Calculations on an ordered monolayer of the aminosilane C16H37NSi (O-H* + R-SiMe2(NMe2) → O-SiMe2R* + HNMe2, R = dodecyl) on 4H-SiC(0001), with one OH on each top Si atom (2.04 molecules per nm², 1 per cell) with r2SCAN+rVV10 on rev-vdW-DF2 geometries (remark: this kind of calculation missed its lab check; on the hexagonally stacked one of this polytype's two terraces; such changes were mostly too negative; the uncoated slab has two close forms, which differ in work function) yield a change in work function on coating (the step in the vacuum level, with no band bending) of 0.09 eV.

Calculations on an ordered monolayer of the alcohol C4H10O (R-OH → RO* + ½ H2, R = butyl) on pristine TiN(100) (packing density 4.48 molecules/nm², 2 per supercell) with rev-vdW-DF2 (remark: this kind of calculation missed its lab check; such changes were mostly too negative) yield a change in work function on coating of 0.27 eV.

With optB88-vdW on rev-vdW-DF2 geometries, we obtain for an ordered monolayer of the carboxylic acid C19H38O2 (R-COOH → RCOO* + H*, R = octadecyl, H* on a surface anion) on pristine (010) surface of β-Ga2O3 (packing density 4.37 molecules/nm², 3 per supercell) (remark: this kind of calculation missed its lab check; such changes were mostly too negative) a change in work function on coating (the step in the vacuum level, with no band bending) of -1.08 eV.

With optB88-vdW on rev-vdW-DF2 geometries, we obtain for an ordered monolayer of the thiol C12H23F3S (R-SH → RS* + ½ H2, R = 12,12,12-trifluorododecyl) on Rh(111) (clean surface) (packing density 4.6 molecules/nm², 2 per supercell) (remark: this kind of calculation missed its lab check; such changes were mostly too negative; noisy by about 0.05 eV) a change in work function on coating of 0.21 eV.